First-principles data

## Ge on Ga's site with added H near the interface of SiO2 on the polar faces of GaN, 3.2 Å into the GaN from interface 1, the Ga face, (0001), of GaN against SiO2
r²SCAN results
remark: one site in one model; not checked against measurements
energy gained by binding H, relative to interstitial H 4.8 Å into GaN, for EF at the GaN valence-band edge: 0.18 eV
Eb (positive = bound) vs. H_i at 4.8 Å depth in GaN, EF = (EV + EC)/2 of GaN: 0.18 eV
binding energy of H (positive for bound) referenced to the H interstitial 4.8 Å deep in GaN, EF at the conduction-band minimum of GaN: 0.38 eV